According to r²SCAN ΔSCF, a pair made of Ba incorporated on the Hf sublattice and Al incorporated on the Hf sublattice in monoclinic hafnium oxide [P2_1/c] (charge -3, atom: Ba with 8 O at 2.39 to 3.20 Å, part of the defect) (remark: such values missed their lab check, which had only other elements) has a ΔEB(Ba 3d) relative to Ba_Hf (q = -2) of 0.14 eV, an initial-state term of ΔEB(Ba 3d) (reference: Ba on the Hf site, defect charge -2) of 0.13 eV and a final-state screening term in ΔEB(Ba 3d) relative to Ba_Hf(q = -2) of 0.01 eV.